With r²SCAN, we obtain for Ga$_{4}$S$_{3}$SeTe$_{2}$ (Cm) an elastic Debye temperature θ$_{D}$ of 241.2 K. Calculations on Ge$_{3}$NiRu$_{3}$Zr$_{2}$ (Amm2) with r²SCAN yield an elastic Debye temperature θ$_{D}$ of 355.7 K.